Simulation summary

We ran LAK on r²SCAN geometries on a Zn atom (neighbours O at 1.86, 1.88 and 1.91 Å; nearest metal Ga at 3.06 Å; 4.62 Å from the defect) at an O vacancy (charge +1; the missing O was bonded to 1 Ga and 2 Zn; nearest metals Ga at 1.8 Å, Zn at 2.6 Å, Zn at 2.8 Å, In at 3.0 Å and Ga at 3.7 Å) in a-InGaZnO4 (low density, 4.75 g/cc) (remark: not checked against measurements; a learned potential made the glass; the isotropic part lacks core polarization; this form is never the stable one in HSE06) and found that its zinc-67 isotropic hyperfine constant is 18.2 MHz, its ⁶⁷Zn HFC tensor principal value of least magnitude is 17.3 MHz, its principal ⁶⁷Zn HFCC (middle in magnitude) is 18.0 MHz and its zinc-67 principal hyperfine parameter A of largest magnitude is 19.4 MHz.